| Compound | System | Functional | Remark | Result |
|---|---|---|---|---|
| amorphous indium-gallium oxide (1:1 In:Ga) | In atom (neighbours O at 2.06, 2.08, 2.08, 2.17 and 2.18 Å; nearest metal In at 3.27 Å; 2.61 Å from the defect) at interstitial H (charge +1; as a hydroxyl; nearest metals In at 2.5 Å, In at 2.6 Å, In at 2.7 Å, Ga at 2.8 Å and Ga at 2.8 Å) | HSE06 on r2SCAN geometries | such values missed their lab check, which had only other elements; a learned potential made the glass; includes a lasting rearrangement of the glass | quadrupole coupling C_Q of ¹¹⁵In 189 MHz; field-gradient asymmetry η 0.47 |
| bare monoclinic HfO<sub>2</sub>(-111) | reaction NH3 → NH2* + H* (dissociative adsorption), 1.31 nm² cell | r2SCAN+rVV10 | - | H-O distance at the transition state (a bond that the reaction forms) 1.10 Å; N-Hf distance at the transition state (a bond that the reaction forms) 2.17 Å; H-N distance at the transition state (a bond that the reaction breaks) 1.54 Å; lower bound on the transition state's imaginary frequency 218 cm-1 |
| the reactant complex of the gas-phase abstraction Ga(C2H5)3 + F → Ga(C2H4)(C2H5)2 + HF | doublet | r2SCAN-D4//ωB97X-D3(BJ) | not checked against measurements | enthalpy at 298 K relative to the separated reactants -336.6 kJ/mol |
| the reaction MoO2Cl2* → MoO2Cl* + Cl* on Mo(321) precovered with 12.6 NH per nm² | 1.11 nm² cell | r2SCAN+rVV10//rev-vdW-DF2 | the same calculation in rev-vdW-DF2 missed its lab check on clean surfaces' barriers; the saddle has no imaginary mode on a rigid slab | energy of the transition state relative to the gas-phase reactant -3.85 eV |
| gaseous AsMe2(NHtBu) | name: (tert-butylamino)dimethylarsine | binary-encounter-Bethe (BEB) theory on G0W0 levels//ωB97X-D3(BJ) | not checked against measurements | electron energy at the peak of the ionization cross section 70 eV |
| Al<sub>2</sub>O<sub>3</sub>-covered, arsenic-terminated In<sub>0.5</sub>Ga<sub>0.5</sub>As(001) | As dangling bond (backed by one Al, one Ga and one In) with added F (charge -1; spin moment 1 μB; 0.3 Å into the In0.5Ga0.5As from the interface; nearest its centre are Al at 1.5 Å, F at 1.6 Å and As at 1.6 Å) in a stack | PBEsol on HSE06 geometries | atoms' shifts narrowly missed their lab check; one small model of the interface; the alloy is an ordered stand-in; the passivant doesn't stay bonded at the defect; the defect has rebonded away from its first site | initial-state In 3d binding-energy shift caused by the defect (one atom 4.3 Å from the defect's centre) 0.02 eV; initial-state O 1s binding-energy shift caused by the defect (one atom 4.5 Å from the defect's centre) -0.04 eV; initial-state Al 2p binding-energy shift caused by the defect (one atom 4.5 Å from the defect's centre) 0.11 eV; initial-state As 3d binding-energy shift caused by the defect (one atom 4.7 Å from the defect's centre) 0.63 eV; initial-state O 1s binding-energy shift caused by the defect (one atom 4.8 Å from the defect's centre) -0.30 eV |
| amorphous Ga<sub>2</sub>O<sub>3</sub> (a-Ga<sub>2</sub>O<sub>3</sub>) | O atom (bonded to 3 Ga; to 4 Ga without the defect; 3.41 Å from the defect) at interstitial H (charge -1; as a hydroxyl; nearest metals Ga at 2.5 Å, Ga at 2.5 Å, Ga at 2.7 Å, Ga at 2.9 Å and Ga at 3.1 Å) | HSE06 on r2SCAN geometries | such values missed their lab check; a learned potential made the glass; metals trap two of the electrons | quadrupole coupling C_Q of ¹⁷O 5.80 MHz |
| amorphous oxide with a metal composition of In:Ga:Zn = 4:1:1 | In atom (bonded to 6 O at 2.10 to 2.40 Å), defect-free, quenched sample 5 | LAK on r2SCAN geometries | such values missed their lab check, which had only other elements; a learned potential made the glass | quadrupole coupling C_Q of ¹¹⁵In -113 MHz |